Computed values

formula, symmetry, case, theory, remark, result
tetragonal Ba4Cd3Na, "P4/mmm, no. 123", -, r2SCAN meta-GGA, -, bulk resistivity at room temperature 68.0 μΩ·cm
tetragonal AgAs2In3Se2 (001), "P-4m2, no. 115", -, r²SCAN+rVV10, -, specific surface energy 0.31 J m⁻²
orthorhombic GePtSe, "Pca21, no. 29", -, G0W0@r²SCAN, -, "theoretical lowest direct QP bandgap (G0W0, before subtracting the exciton binding energy) 1.53 eV"
InAlP2, P-4m2, -, "a calculation of effective masses (r²SCAN on HSE06's structure, without spin-orbit coupling)", -, splitting between the top two valence bands at the VBM 0.00 eV
orthorhombic Sr2Zn3, "Cmcm, no. 63", -, "phonons alone in r²SCAN, at 300 K", -, "electron MFP at 300 K (r²SCAN, incl. SOC correction if any) 4.9 nm; intrinsic (phonon-limited) resistivity ρ_e-ph at T = 300 K (r²SCAN plus SOC correction, if any) 36.65 μΩ·cm"
MgFeC2, Amm2, -, DFT (PBEsol), -, G-modulus 65 GPa; Young's modulus (Y) 170 GPa
cubic In5O12Sc3, "Ia-3d, no. 230", -, r2SCAN meta-GGA, -, theoretical density 5.88 g/cm³; energy relative to the most stable decomposition products 297 meV/atom; energy of cohesion 5.21 eV/atom
hexagonal magnesium boron nitride (Mg3BN3), "P63cm, no. 185", "temperature: 900, bands: hse06, carriers: holes, doping: 19", "strained cells' levels (r²SCAN, without spin-orbit coupling)", -, valence-band deformation potential 1.6 eV
CrSi2-type HfSn2, -, -, r2SCAN meta-GGA, -, theoretical density 10.35 g/cm³; energy relative to the most stable decomposition products -2 meV/atom; energy of cohesion 4.55 eV/atom; electronic density of states at the Fermi level N(E_F) 0.40 per eV per atom
orthorhombic Ba2La2O5, "Cmce, no. 64", -, "r²SCAN with the gap of HSE06, with independent particles", -, largest principal value of the long-wavelength refractive index n_∞ 2.06; oscillator energy in the single-oscillator model of refractive index dispersion 9.1 eV
trigonal Ca2In2S4Se, "P-3m1, no. 164", -, r²SCAN+rVV10, -, "lattice contribution to the thermal conductivity at 300 K, maximized over direction (Boltzmann equation, r2SCAN functional) 9.90 W/m·K"
monoclinic GdMo4O16Rb5, "P2/m, no. 10", -, r²SCAN+U, without scattering by spins, "a-axis lattice thermal conductivity κ_lat at 300 K (r2SCAN+U, phonon BTE) 0.65 W/m·K; r2SCAN+U phonon thermal conductivity in the b direction at 300 K from the Boltzmann transport equation 0.71 W/m·K; κ_ph ∥ c (300 K, BTE, r2SCAN with Hubbard U) 0.71 W/m·K; lattice thermal conductivity along the most conductive direction at 300 K (BTE, r2SCAN+U) 0.71 W/m·K; average κ_L at 300 K without isotope scattering (r2SCAN+U, phonon BTE) 0.69 W/m·K"